Simulation summary

A film with its surfaces parallel to the (110) planes of SnPd2Y (approximately 7 Å thick, with Ni on the outermost Pd sites) was studied in HSE06, where its work function equals 3.42 eV.
Within r²SCAN, a film with its surfaces parallel to the (101) planes of PtIr2Ti3 (t_film ≈ 11 Å, surface ∥ parent {301}_tet, Rh replacing the outermost Ir) is found to have a work function of 4.03 eV.
the Pt2Mo (001) surface (Immm, no. 71) (4.1 Å thick) was studied in LDA, where its work function equals 5.66 eV.
Within HSEsol, the (010) surface of Ti2Nb3N5 (C2/m) (8.6 Å film) is found to have a work function of 2.74 eV.
the GaNi2La (10-10) surface (P63/mmc, no. 194) (3.6 Å thick) was studied in HSE06, where its work function equals 2.97 eV.
An atomically thin sheet of Sn2NbS6 (C2/m, no. 12) (1-layer) was studied in r2SCAN+D3(BJ), where its work function equals 5.75 eV.
The (001) surface of Sr3AgIn (Cmcm) (11.3 Å film) was studied in r²SCAN, where its work function equals 2.90 eV.
Within r²SCAN, a film with its surfaces parallel to the (101) planes of Sc2O (around 12 Å in thickness) is found to have a work function of 3.11 eV.
Within r²SCAN, the ordered RuGe0.2Si0.8 (110) surface (P4/mmm, no. 123) (8.3 Å thick) is found to have a work function of 4.88 eV.
Within GAM, a film with its surfaces parallel to the (001) planes of Al4Ag2La3 (around 8 Å in thickness, indices relative to the ordered structure's axes) is found to have a work function of 3.23 eV.
Within HSE06, the Ni4YbAs2 (001) surface (P42/mnm, no. 136) (5.5 Å thick) is found to have a work function of 4.04 eV.
Within r2SCAN+rVV10, the Al2Ru3Ti (010) surface (Cmmm, no. 65) (12.7 Å thick) is found to have a work function of 4.81 eV.
The (010) surface of RhCo4Pt3 (C2/m) (4.0 Å film) was studied in r²SCAN, where its work function equals 4.70 eV.
Within r²SCAN, a film with its surfaces parallel to the (010) planes of Al3CuRu2 (around 12 Å thick, {110} surface in the parent cubic setting) is found to have a work function of 4.81 eV.
the Zn2WTi5 (100) surface (I4/mmm, no. 139) (9.0 Å thick) was studied in HISS, where its work function equals 4.39 eV.
A Sn atom occupying a Sb lattice site (site 1 of 4) in a sheet of ordered Sb2Se1.5Te1.5 (25% Sn-doped) was studied in r2SCAN+D3(BJ) (remark: doubtful), where its work function equals 5.11 eV.
the RhIr2Fe (110) surface (Pmm2, no. 25) (6.5 Å thick) was studied in PBEsol (remark: not the ground state), where its work function equals 5.33 eV.
the WTa2 (001) surface (I4/mmm, no. 139) (14.6 Å thick) was studied in HSE06, where its work function equals 3.97 eV.
Within PBEsol, the MoWTaSi6 (110) surface (I4mm, no. 107) (4.5 Å thick) is found to have a work function of 4.50 eV.
Within PBEsol+SOC, the Pu (001) surface (Fddd, no. 70) (10.5 Å thick) is found to have a work function of 3.72 eV.
A film with its surfaces parallel to the (110) planes of GaZnPdRh (around 8 Å in thickness) was studied in SCAN+rVV10, where its work function equals 5.00 eV.
Within r2SCAN+SOC, the Sn2ZnY (100) surface (P4/nmm, no. 129) (6.5 Å thick) is found to have a work function of 4.21 eV.
the Pd5Pt2Fe2 (010) surface (C2/m, no. 12) (5.7 Å thick) was studied in r²SCAN, where its work function equals 4.83 eV.
Within PBEsol, a film with its surfaces parallel to the (10-10) planes of ZnHf2C (film thickness ~8 Å, plane indexed on the ordered lattice, Pb replacing the outermost Zn atoms) is found to have a work function of 3.97 eV.
Within PBEsol, the TaTi2 (10-11) surface (P6/mmm, no. 191) (11.3 Å thick) (remark: doubtful: a label or description may not fit the structure that was computed) is found to have a work function of 4.58 eV.
Within r2SCAN+rVV10, the Ni2Y3Si2 (100) surface (Immm, no. 71) (10.0 Å thick) is found to have a work function of 3.71 eV.
Within PBEsol, the Pt2YLa (010) surface (Amm2, no. 38) (7.6 Å thick) is found to have a work function of 3.19 eV.
Within PBEsol, the Zn4Ag (001) surface (Immm, no. 71) (13.6 Å thick) is found to have a work function of 4.19 eV.
Within r²SCAN, a film with its surfaces parallel to the (100) planes of FeCaC (around 12 Å in thickness, indices relative to the ordered structure's axes) is found to have a work function of 3.37 eV.
Within PBEsol, the MnBaN3 (100) surface (Cmcm, no. 63) (6.2 Å thick) (remark: doubtful: the cells may differ in a second way, such as a distortion that only some of them made, so their differences needn't come from the stated change) is found to have a work function of 3.40 eV.
The (101) surface of Nb4CrSi3 (I4/mcm) (10.9 Å film) was studied in PBEsol, where its work function equals 4.16 eV.
A sheet of Hf3Zr2S6Te4 (Cm) (2 layers) was studied in rVV10, where its work function equals 5.11 eV.